compound, symmetry, theory, result
PbZn₅S₆, "C2/m, No. 12", r²SCAN+rVV10, volume per atom 21 A^3/atom
Sc₁₆Pt₇Ge₈, "P1, No. 1", r2SCAN, shear modulus of elasticity 41 GPa; E 108 GPa
ScReIr6, Fm-3m, r2SCAN, D_calc 19.77 g cm⁻³; energy relative to competing phases -37 meV atom⁻¹; E_coh 7.27 eV per atom; electronic DOS g(E_F) 0.64 per eV per atom
SrLa₃Cr₂Ru₂O₁₂, "Pmc2₁, No. 26", r2SCAN, volume per atom 12 A^3/atom